Calculated properties

* Ni2RuW (space group #123): DFT-r2SCAN ρ(300 K) 20.0 μΩ cm
* Cu6PdPt (space group #123), using the PtNiCu6 cell parameters: DFT-r2SCAN ρ(300 K) 2.7 μΩ cm
* MoNi2Pt (space group #119): DFT-r2SCAN ρ(300 K) 23.3 μΩ cm
* SiTaTi (space group #189), using the ZrTiSi cell parameters: DFT-PBEsol (remark: doubtful) ρ(300 K) 150.6 μΩ cm
* AgZn (space group #166), using the AuAg cell parameters: DFT-PBEsol ρ(300 K) 8.1 μΩ cm [measured: unstrained AgZn (phase not stated): resistivity = 6.2 μΩ cm (298 K)]
* BaPPd (space group #187): DFT-PBEsol ρ(300 K) 31.8 μΩ cm
* Mo6SiZn (space group #200): DFT-r2SCAN ρ(300 K) 22.4 μΩ cm
* Rh6SnW (space group #123): DFT-PBEsol ρ(300 K) 17.1 μΩ cm